Within r2SCAN, cubic TlLa$_{3}$N (Pm$\bar{3}$m) is found to have an energy of formation of -0.99 eV/atom. Within PBEsol, tetragonal Ga$_{2}$YLa$_{2}$ (P4/mbm) is found to have an energy of formation of -0.50 eV/atom. tetragonal Tl$_{5}$Se$_{2}$Br (I4/mcm) was studied in r2SCAN+rVV10, where its energy of formation equals -0.57 eV/atom. As measured, it has a formation enthalpy of -384.3 kJ/mol (298 K, EMF). Within r2SCAN, monoclinic CsTeO$_{2}$F (Cm) is found to have an energy of formation of -1.75 eV/atom. Within r2SCAN, rhombohedral SnIn$_{4}$ (R3m) is found to have an energy of formation of 0.03 eV/atom. Within r2SCAN+U, orthorhombic CrVO$_{4}$ (chromium vanadate) (Cmmm) is found to have an energy of formation of -2.28 eV/atom. Within optB86b-vdW, PtIrSe4 (P2/m) is found to have an energy of formation of -0.34 eV/atom. Within r2SCAN, Sc4SnCN2 (P3m1) is found to have an energy of formation of -1.41 eV/atom. Within r2SCAN+rVV10, tetragonal ZnBaSb$_{2}$ (I4/mmm) is found to have an energy of formation of -0.75 eV/atom. Within r2SCAN+rVV10, tetragonal Al$_{5}$ZnPt$_{3}$ (I$\bar{4}$m2) is found to have an energy of formation of -0.83 eV/atom. Within r2SCAN, orthorhombic NiYbC$_{2}$ (Amm2) is found to have an energy of formation of -0.36 eV/atom. Within r2SCAN, hexagonal BeAuHf (P6$_{3}$/mmc) is found to have an energy of formation of -0.39 eV/atom.